[r2SCAN meta-GGA] cesium yttrium mercury fluoride (CsYHgF6) (space group P312, no. 149), -1% uniaxial strain along [0001]: strain energy per atom = 0.087 meV atom⁻¹, uniaxial stress σ (positive in tension) = -0.125 GPa
[PBE0] K2AuP (space group Cmcm): calculated minimum direct energy gap = 1.939 eV
[DFT (PBEsol)] Sn4SSeTe2 (space group R-3m, no. 166): incompressibility = 52 GPa
[HSE06 hybrid DFT] ZnGdPtGe2 (space group I-4m2), on the lattice of MgGdPtGe2: magnetic moment = 1.42 Bohr magnetons per atom
[DFT (PBEsol)] TiZrZn2 (space group P4/mmm): lowest zone-center optical phonon frequency (negative if imaginary) = 150.0 cm-1
[HSE06 hybrid DFT] titanium niobium aluminum carbide (Ti3NbAl2C2) (space group P3m1, no. 156): enthalpy of formation = -0.83 eV atom⁻¹
[PET-OMat-S (machine-learned potential)] B7N6As (space group R3m) (remark: doubtful: the cell is unstable against strain in DFT): Hill shear modulus = 80.66 GPa, VRH-averaged elastic modulus E = 202.8 GPa, stiffness matrix element C11 = 652.1 GPa, stiffness matrix element C12 = 139.7 GPa, stiffness matrix element C13 = 3.16 GPa, stiffness matrix element C33 = 112.8 GPa
[HSE06 hybrid DFT] Mg2Cd3Se2Te3 (space group R3m, no. 160) (remark: doubtful: it includes the strain energy of another functional's geometry): enthalpy of formation = -0.83 eV atom⁻¹
[HISS] intermetallic Pd2AuIn (space group P4/mmm, no. 123): stiffness matrix element C33 = 200.6 GPa, stiffness matrix element C44 = 76.09 GPa, VRH Poisson's ratio = 0.334, polycrystalline P-wave velocity = 4.122 km s⁻¹, S-wave velocity of the polycrystalline material = 2.060 km s⁻¹, Debye temperature from elastic wave velocities = 270.0 K
[DFT-LDA] copper thallium oxide (CuTlO2) (space group R-3m, no. 166): volume per atom = 14.9 Å³/atom
[DFT (PBEsol)] intermetallic LaAg2Al2 (space group I4/mmm, no. 139): lowest zone-center optical phonon frequency (negative if imaginary) = 58.58 cm-1, phonon-limited basal-plane resistivity at 300 K = 23.55 μΩ-cm, c-axis electron-phonon resistivity at 300 K = 17.66 μΩ-cm, total EPC strength λ = 0.455, mean free path l_e of conduction electrons at 300 K = 6.218 nm
[PET-OMat-S (machine-learned potential)] L10 MnPt, +1.5% biaxial strain in the (110) plane: ω_max(Γ) of the simulation cell = 228.7 cm-1